Crystal & Space group & System & Functional & Remark & Result \\
\hline
iridium & Fm-3m & free-standing 3.08 nm thick (100) film, d = 16 ML, current parallel to [011], T = 300 K & PBEsol on rescaled r²SCAN geometries & not checked against measurements & ballistic conductance per width 66.7 G₀/nm; ballistic conductance per cross-sectional area 1.69 ×10¹⁵ S/m²; ratio to the bulk's ballistic conductance per area 0.825; ratio to the bulk's conductivity (at the same constant relaxation time) 0.700 \\
elementary step SiH2I* → SiHI* + H* on the Si-terminated (011) surface of MnP-type RhSi (axes b < a < c) & - & - & r²SCAN+rVV10//rev-vdW-DF2 & not checked against measurements & reaction energy (each species adsorbed separately) -0.07 eV \\
the gas-phase reaction MoO2Cl2(thf) → MoO2Cl2 + THF & - & thf: tetrahydrofuran & ωB97M(2)//PBE0-D3(BJ) & this method missed its lab check & bond dissociation enthalpy at 298 K 58.2 kJ/mol \\
indium gallium zinc oxide & P2/m & W–N defect pair (W_In–N_O), no cation disorder, lowest-energy defect geometry at each charge & DD-r²SCAN & not checked against measurements & transition level above valence band (+2/+1) 2.88 eV; pressure coefficient of the transition level's height above the valence band (+2/+1) -23 meV/GPa; pressure coefficient of the transition level's depth below the conduction band (+2/+1) 46 meV/GPa \\
clean Ru(0001) surface & - & reaction HfCp(NMe2)3 → C11H22HfN3* + H* (by C-H scission; HfCp(NMe2)3 = (cyclopentadienyl)tris(dimethylamido)hafnium) at a full inhibitor layer of hexafluoroacetylacetone (enol) (bound by Hhfac → C5HO2F6* + ½ H2; 2.5 per nm²), less one molecule per cell,, supercell area 1.57 nm², p_gas = 10 Pa & transition-state theory on optB88-vdW//r²SCAN+rVV10 & not checked against measurements; a product has no bond to the surface, and might desorb; with estimated vibrations & log10 of the reverse rate constant in s⁻¹ (250 °C) 7.3 \\
adsorbed acac layer on Al/Ni-terminated NiAl(110) & - & 1.64 nm² cell, acac: acetylacetonate & RPBE//rev-vdW-DF2 & not checked against measurements & mean formation energy per adsorbate (4.3 per nm², against CH4(g), H2O(g) and H2(g)) 6.99 eV \\
reconstructed hydroxylated (0001) surface of hexagonal La2O3 with 2.5 of its OH groups per nm² replaced by chlorine & - & 1.20 nm^2 surface supercell & r²SCAN+rVV10 & - & mean Bader charge before the modification (surface La bonded to 1 Cl of the added atoms) 2.15 e; mean Bader charge after the modification (surface La bonded to 1 Cl of the added atoms) 2.13 e; mean length of the intact back bonds to O before the modification (surface La bonded to 1 Cl of the added atoms) 2.530 Å; mean length of the intact back bonds to O after the modification (surface La bonded to 1 Cl of the added atoms) 2.505 Å \\
aqueous cleavage of the Si-N bond of Si(NH2)3-NHSiH3 (a cluster model of silicon nitride) by water (helped by NH4⁺) & - & 3 additional explicit water molecules, 1 M etchant, associative mechanism & LC-ωPBE-D3(BJ)/SMD//B3LYP-D4 & this method missed its lab check & Gibbs energy of the fourth transition state relative to the separated reactants (H transfer, 25 °C) 11.5 kJ/mol; Gibbs energy of the fourth intermediate relative to the separated reactants (adduct, 25 °C) 4.9 kJ/mol; Gibbs energy of the fifth transition state relative to the separated reactants (H transfer, 25 °C) 13.8 kJ/mol; Gibbs energy of the fifth intermediate relative to the separated reactants (adduct, 25 °C) 2.7 kJ/mol; Gibbs energy of the sixth transition state relative to the separated reactants (Si-N breaks, 25 °C) 8.8 kJ/mol; Gibbs energy of the product complex relative to the separated reactants (25 °C) -71.5 kJ/mol \\
an adlayer of atomic H on Si-terminated TiSi(210) (axes b < c < a) & - & 0.97 nm² cell & RPBE//rev-vdW-DF2 & not checked against measurements & mean formation energy per adsorbate (1.0 per nm², against H2(g)) -0.08 eV; mean formation energy per adsorbate (4.1 per nm², against H2(g)) -0.06 eV; mean formation energy per adsorbate (6.2 per nm², against H2(g)) 0.00 eV; mean formation energy per adsorbate (8.2 per nm², against H2(g)) 0.00 eV; mean formation energy per adsorbate (10.3 per nm², against H2(g)) 0.01 eV; mean formation energy per adsorbate (12.3 per nm², against H2(g)) 0.01 eV \\
intermediate in the aqueous cleavage of the Ge-Si bond of GeH-Si at a corner of a ten-atom cage cut from silicon and capped with H, as on a (111) face, with Si elsewhere (a cluster model of SiGe) by OH⁻ & - & 3 further explicit waters, etchant at 1 mol/L, direct path with no adduct; at this point: with the bond broken and a new group on the center & B3LYP-D4/C-PCM & - & Ge-Si distance (bond to the leaving group) 3.963 Å; Ge-O distance (new bond) 1.853 Å; angle between the new bond and the bond to the leaving group 56 degrees \\
cubic indium monophosphide & F-43m & Ti–vacancy pair moving on the In sublattice, path: the lowest for long-range travel, charge -2 & r2SCAN & this method missed its lab check & migration volume (positive if pressure raises the barrier) 1.4 Å³; slope of the migration barrier with tensile biaxial strain in the (001) plane (minimum over orientations) -46 meV/%; slope of the migration barrier with tensile biaxial strain in the (001) plane (maximum over orientations) 62 meV/%; slope of the migration barrier with tensile strain under uniaxial stress along [110] (minimum over orientations) -30 meV/%; slope of the migration barrier with tensile strain under uniaxial stress along [110] (maximum over orientations) 43 meV/% \\
gaseous TiH2F & - & name: fluorodihydridotitanium & r²SCAN-D4//ωB97X-D3(BJ) & not checked against measurements & vertical ionization energy 8.92 eV; adiabatic ionization energy (the cation is rearranged) 7.61 eV; vertical electron affinity 0.92 eV; adiabatic electron affinity 1.12 eV \\
hydroxylated m-HfO2(-111) surface (OH coverage: 2.3 nm⁻² terminal, 2.3 nm⁻² bridging) & - & band of the bend of OH bonded to Hf and Zn (the lower in wavenumber of 2 such; one mode per cell) at the reacting site after the step O-H* + ZnEt2 → O-ZnEt* + C2H6, supercell cross-section 1.3 nm² & PBEsol & such values missed their lab check in r2SCAN+rVV10; the product may have lower forms & harmonic wavenumber 538 cm-1 \\
HfSiO4 & I41/amd & interstitial H, charge +1 & r2SCAN & such values missed their lab check; the frozen core may make Si's shifts 10 to 20% too large & initial-state Si 2p binding-energy shift from the perfect crystal (one atom 2.2 Å from the defect's centre) 0.85 eV; initial-state Si 2p binding-energy shift from the perfect crystal (one atom 2.5 Å from the defect's centre) 0.39 eV; initial-state Si 2p binding-energy shift from the perfect crystal (one atom 3.3 Å from the defect's centre) 0.29 eV \\
amorphous oxide of In and Ga in the atomic ratio 1:1 & - & O atom (bonded to 1 In and 2 Ga; 3.99 Å from the defect) at an O vacancy (charge 0; the missing O was bonded to 3 In; nearest metals In at 1.8 Å, In at 2.0 Å, In at 2.0 Å, Ga at 3.2 Å and In at 3.6 Å) & r2SCAN & not checked against measurements; a learned potential made the glass; with the core hole its sign may differ & initial-state O 1s binding-energy shift (relative to its element's mean in the defect-free film) -0.27 eV; initial-state O 1s binding-energy shift (relative to the same atom without the defect) -0.10 eV \\
RuH2(CO)2 → RuH2(CO) + CO (gas phase) & - & - & B2GP-PLYP-D3(BJ)//ωB97X-D3(BJ) & not checked against measurements & bond dissociation energy at 0 K 1.77 eV \\